Ta13S27 (R3) by r2SCAN+rVV10 (remark: the magnetic order is undecided) → net magnetic moment 0.00 μB/atom
Hf9C4N6 (Cmcm) by r²SCAN → net magnetic moment 0.00 μB/atom
zinc metaborate (I-4) by r²SCAN → net magnetic moment 0.00 μB/atom
K2MgZnAs2 (Ibam) by r2SCAN+rVV10 → net magnetic moment 0.00 μB/atom
La3TiSb5 (P63/mcm) by r2SCAN+rVV10 → net magnetic moment 0.00 μB/atom
TiRhGe (Pnma) by r²SCAN → net magnetic moment 0.00 μB/atom
Mg2Ti3Pt23 (P4/mmm) by r²SCAN → net magnetic moment 0.00 μB/atom
NaIr5Zn2Al2As (P4/nmm) by r²SCAN → net magnetic moment 0.00 μB/atom
CsSc4FeIrTe2 (P4/mmm) by GGA-PBEsol → net magnetic moment 0.00 μB/atom
KSnAs (P63mc) by r²SCAN → net magnetic moment 0.00 μB/atom
Sc5GeNb18S36 (P312) by r2SCAN+rVV10 → net magnetic moment 0.00 μB/atom
Zr2NbC3 (C2/m) by r²SCAN → net magnetic moment 0.00 μB/atom
Ti2Nb2Pt5 (I4mm) by r²SCAN (remark: the magnetic order is undecided) → net magnetic moment 0.07 μB/atom
nickel orthosilicate (Pnma) by r2SCAN+U → net magnetic moment 0.00 μB/atom
zirconium pyroarsenate (P-1) by r²SCAN → net magnetic moment 0.00 μB/atom
antifluorite potassium sulphide by r2SCAN+rVV10 → net magnetic moment 0.00 μB/atom
LiFe7Co16Sn7P (F-43m) by r²SCAN → net magnetic moment 1.31 μB/atom
LiHg2AlO4 (Pc) by r²SCAN → net magnetic moment 0.00 μB/atom
Ag4CuCd7In4Se15I (P1) by HSEsol → net magnetic moment 0.00 μB/atom
germanium disulfide (P21/m) by r2SCAN+rVV10 → net magnetic moment 0.00 μB/atom
Na3Al2V3O12 (Ia-3d) by GGA-PBEsol → net magnetic moment 0.00 μB/atom
TlCdO(OH)2F (P21) by HSE06+D3 → net magnetic moment 0.00 μB/atom
Sr3Ru4O12 (I4/mmm) by r²SCAN → net magnetic moment 0.53 μB/atom
fcc iridium by GGA-PBEsol → net magnetic moment 0.00 μB/atom